Calculated properties

According to r2SCAN+rVV10, bis(N,N'-diisopropylacetamidinato)cobalt adsorbed on bare Cu(111) (non-dissociative adsorption, θ = 0.67 nm⁻²) (remark: partly dissociated, with a bond stretched by over 18%) has a net charge of the adsorbed species by Bader partitioning of -0.28 e, a work function shift upon adsorption of -1.37 eV and a magnitude of the net Hirshfeld spin moment on the adsorbate of 2.32 μB.
At the rev-vdW-DF2 level, Ru(CH3C(CH)CHC(CH2)CH3)(EtCp) adsorbed on Ru(0001) (remark: some starts fell apart, so it may be short-lived) shows a net charge of the adsorbed species by Bader analysis of -0.46 e, an adsorption-induced work function change at a coverage of one adsorbate per 1.59 nm² of -1.26 eV and a wavenumber of the stiffest harmonic adsorbate mode of 3150 1/cm.
According to rev-vdW-DF2, Rh(111) with adsorbed CHNC(CH<sub>3</sub>)NC has a net charge of the adsorbed species by Bader analysis of -0.54 e, an adsorption-induced work function change at a coverage of one adsorbate per 1.01 nm² of -0.76 eV and a wavenumber of the stiffest harmonic adsorbate mode of 3069 1/cm.
At the rev-vdW-DF2 level, SiI2N(C(CH3)(NCH3))(CH3) adsorbed on Si-terminated MnP-type RhSi(011) (axes b < a < c) (remark: some starts fell apart, so it may be short-lived) shows a net charge of the adsorbed species by Bader analysis of -0.18 e, an adsorption-induced work function change at a coverage of one adsorbate per 1.58 nm² of -0.96 eV and a wavenumber of the stiffest harmonic adsorbate mode of 3090 1/cm.